BLYP gives Cd2CrGe2 (cadmium chromium germanide) (space group Imm2, #44) (using the Hg2CrGe2 cell parameters) a density of states within about 0.2 eV of the Fermi level of 0.389 states/eV per atom, a spin polarisation near the Fermi level of 13.71 % and a largest spin moment on one atom of 4.018 μB.

r²SCAN predicts that B11 ZrAg has a density of states within about 0.2 eV of the Fermi level of 0.540 states/eV per atom and a mean Fermi velocity of 5.038 10⁵ m/s.

TPSS predicts that HfTiGe2 (space group Pmma) (-2.4% uniaxial strain along [001]) has a density of states within about 0.2 eV of the Fermi level of 0.477 states/eV per atom.

PBEsol predicts that Ni2NBr (space group P3m1) (at 5 GPa) has a density of states within about 0.2 eV of the Fermi level of 0.956 states/eV per atom.

rev-vdW-DF2 predicts that SbB3N4 (space group P-6m2, #187) has a density of states within about 0.2 eV of the Fermi level of 0.301 states/eV per atom.

WC predicts that Os2CdZn4Ga intermetallic (space group R-3m, #166) has a density of states within about 0.2 eV of the Fermi level of 0.391 states/eV per atom.

PBEsol predicts that Mn2ReCSn (space group P4/mmm, #123) ((001) plane strained biaxially by -0.5%) has a density of states within about 0.2 eV of the Fermi level of 0.553 states/eV per atom, a spin polarisation near the Fermi level of -26.49 %, a largest spin moment on one atom of 1.328 μB, an energy relative to the unstrained cell of 1.226 meV/atom and a mean in-plane stress, positive in tension of -3.020 GPa.

r²SCAN predicts that Pt2Pd2GeSi3 (space group Pm, #6) has a density of states within about 0.2 eV of the Fermi level of 0.229 states/eV per atom.

PBE gives TaSiC2 (space group R3m) a density of states within about 0.2 eV of the Fermi level of 0.387 states/eV per atom and a mean Fermi velocity of 3.658 10⁵ m/s.

PBE predicts that PtCu3 (space group Pm-3m) has a density of states within about 0.2 eV of the Fermi level of 0.435 states/eV per atom.

PBEsol predicts that W2Cu intermetallic (space group Fm-3m, #225) (using the W2Ni cell parameters) has a density of states within about 0.2 eV of the Fermi level of 0.836 states/eV per atom and a mean Fermi velocity of 4.686 10⁵ m/s.

PBEsol gives Sn2FeNbO6 (tin iron niobium oxide) (space group P4/mmm, #123) a density of states within about 0.2 eV of the Fermi level of 0.322 states/eV per atom, a spin polarisation near the Fermi level of -50.42 % and a largest spin moment on one atom of 2.694 μB.

LDA gives PdIn3 (space group P63/mmc) (remark: doubtful) a density of states within about 0.2 eV of the Fermi level of 0.462 states/eV per atom.

PW91 gives Sn3Ge5 (tin germanide) (space group P3m1, #156) (uniaxial strain ε = +2.25% along [11-20]) a density of states within about 0.2 eV of the Fermi level of 0.121 states/eV per atom.

PBE gives CaZn2Pb2 intermetallic (space group P4/nmm, #129) (using the CaZn2Ge2 cell parameters) a density of states within about 0.2 eV of the Fermi level of 0.199 states/eV per atom.

optB88-vdW gives Ti2NbTa2C5 (titanium niobium tantalum carbide) (space group R3m, #160) (under an applied pressure of 4.5 GPa) a density of states within about 0.2 eV of the Fermi level of 0.302 states/eV per atom.